Simulation summary

Q: What does DFT-r2SCAN give for a neutral v_{Ta} center in tetragonal TaPd9Ga2 [No. 123] (pure-element reservoirs, 48-atom supercell) (remark: doubtful)?
A: The formation energy is 3.31 eV.

Task: estimate the DFT-PBEsol result for a neutral v_{K} center in orthorhombic KCNS [No. 57] (pure-element reservoirs, 32-atom supercell).
Answer: formation energy 3.93 eV

Q: What does DFT-PBEsol give for a neutral C interstitial in HfN [P63/mmc] (36-atom cell, N-rich)?
A: The formation energy is 4.80 eV.

Task: estimate the mBEEF result for a neutral Ar interstitial in Cu2ZnGeS2Se2 [Fmm2] (40-atom cell, from the pure elements) (remark: doubtful: it includes the strain energy of another functional's geometry).
Answer: formation energy 4.06 eV

Q: What does DFT-HSE06 give for a neutral Zr vacancy in Sc2PbZrO6 [Pmn21] (40-atom cell, from the pure elements)?
A: The formation energy is 11.10 eV.

Task: estimate the DFT-PBEsol result for a neutral Ni_{Co} center in cubic ZrCoNiZn [No. 216] (pure-element reservoirs, 32-atom supercell) (remark: doubtful).
Answer: formation energy -0.41 eV

Q: What does MACE-MPA-0 (machine-learned potential) give for a neutral v_{La} center in hexagonal lanthanum aluminum germanide (LaAlGe) [No. 187] (pure-element reservoirs, 24-atom supercell)?
A: The formation energy is 3.30 eV.

Task: estimate the PET-OMAD-S (machine-learned potential) result for a neutral v_{Te} center (site 3 of 4) in monoclinic CuGa5Te8 [No. 5] (pure-element reservoirs, 42-atom supercell).
Answer: formation energy 1.69 eV

Task: estimate the DFT-PBEsol result for a neutral W vacancy (site 2 of 2) in Mn3WO6 [R-3] (40-atom cell, from the pure elements) (remark: not the ground state).
Answer: formation energy 2.21 eV

Q: What does DFT (LDA) give for a neutral P_{Sb} center in tetragonal Sr4SbP2 [No. 122] (pure-element reservoirs, 28-atom supercell) (remark: doubtful: it includes the strain energy of another functional's geometry)?
A: The formation energy is 0.09 eV.

Q: What does rev-vdW-DF2 give for a neutral v_{Ge} center (site 4 of 8) in monoclinic ordered GeS0.375Se0.5Te0.125 [No. 6] (pure-element reservoirs, 32-atom supercell) (remark: doubtful: it includes the strain energy of another functional's geometry)?
A: The formation energy is 1.23 eV.

Task: estimate the DFT-HSE06 result for a neutral v_{Si} center in tetragonal Hf2NiSi2 [No. 127] (pure-element reservoirs, 30-atom supercell) (remark: doubtful: it includes the strain energy of another functional's geometry).
Answer: formation energy 2.63 eV